Calculated properties

monoclinic AlAsN2O [Cc], (010) surface plane, 8.7 Å film / r²SCAN+D3(BJ)-ATM / ionization energy 6.6 eV
monoclinic Ga2Al3P2As3 [Cm], (010) surface plane, 7.9 Å film / LDA / ionization energy 5.4 eV
rock-salt AlN, (110) surface plane, 8.6 Å film / PBE+D3(BJ) / ionization energy 4.5 eV; vs measured: AlN (P63mc): ionisation energy 9.5 eV (air-exposed epitaxial film, unchanged after sputter and anneal, synchrotron ARUPS)
BiSbTe3, freestanding sheet / HSE06@PBE / ionization energy 5.4 eV
BiSb3SeSTe4, freestanding sheet / PBEsol / ionization energy 5.0 eV
In4GaP5 [R3m], (11-20) surface, 6.2 Å film / r2SCAN / ionization energy 5.5 eV
hexagonal InAlS3 [P6_3/mmc], (10-10) surface plane, 13.5 Å film / LDA / ionization energy 5.7 eV
tetragonal SnS2 [I-42d], (110) surface plane, 10.8 Å film / PBE0@PBE / ionization energy 7.7 eV; vs measured: SnS2 (P-3m1): ionisation energy 6.44 eV (single crystal, 300 K, slight surface contamination, possible band bending, XPS)
orthorhombic LiSi2N3 [Cmc2_1], (110) surface plane, 13.8 Å film / LAK / ionization energy 5.8 eV
trigonal HgZn2Te3 [P3m1], (11-20) surface plane, 4.4 Å film / HSE06@PBE / ionization energy 5.7 eV
scheelite-type PbWO4 [I4_1/a], (001) surface plane, 14.9 Å film / PBE / ionization energy 7.2 eV
alpha-PbF2 [Pnma], (001) surface, 11.5 Å film / PBEsol / ionization energy 6.3 eV
Sb2SeTe2 [R3m], sheet, 3 layers / HSE06 (remark: doubtful) / ionization energy 5.5 eV
rutile ZnF2 [P42/mnm], (001) surface, 4.8 Å film / HSE06@PBE / ionization energy 9.9 eV
orthorhombic SnSiO4 [P2_12_12], (010) surface plane, 9.8 Å film / PBEsol / ionization energy 7.1 eV
CuI [P4/nmm], sheet, 2 layers / PBE+D3(BJ) / ionization energy 4.6 eV; vs measured: CuI (F-43m): ionisation energy 5.2 eV
PtSTe, freestanding sheet / PBE (remark: doubtful) / ionization energy 4.8 eV
orthorhombic Cd2HgSSe2 [Imm2], (100) surface plane, 4.3 Å film / PBE+D3(BJ) / ionization energy 5.6 eV
orthorhombic HfGeO4 [Cmmm], (100) surface plane, 9.7 Å film / HSE06@PBE / ionization energy 8.9 eV
trigonal NaLi2H3 [P-3m1], (10-10) surface plane, 7.9 Å film / LDA / ionization energy 3.5 eV
rhombohedral AlBAs2 [R3m], (11-20) surface plane, 9.3 Å film / r2SCAN / ionization energy 5.2 eV
BCT-ZnO, (110) surface plane, 17.6 Å film / PBEsol / ionization energy 6.0 eV; vs measured: ZnO (P63mc): ionisation energy 7.47 eV
K5Cl3Br2 [Immm], (100) surface, 9.0 Å film / PBE / ionization energy 5.5 eV
monoclinic Ga3AlAs4 [Cm], (010) surface plane, 5.9 Å film / LDA / ionization energy 5.6 eV